{"formula": "Ru(0001), with a full layer of H in fcc hollows", "case": "surface Ru atom (bonded to 3 H and 9 Ru, and to C of the adsorbate; level with the adsorbate-free surface's top heavy atom) beside reacted C2H2 (turned into C2H3 (with H from the slab, on Ru)), coverage 0.99 per nm²", "xc": "r2SCAN ΔSCF on r2SCAN+rVV10 geometries", "remark": "other products may be lower", "Ru 3d5/2 binding energy (referenced to the Fermi level, calibrated to one measured line) [eV]": 279.89, "Ru 3d5/2 binding energy shift relative to the substrate peak [eV]": -0.10, "Ru 3d5/2 CLS in the initial-state approximation, relative to the substrate peak [eV]": -0.01, "Ru 3d5/2 final-state shift vs. the substrate line [eV]": -0.09}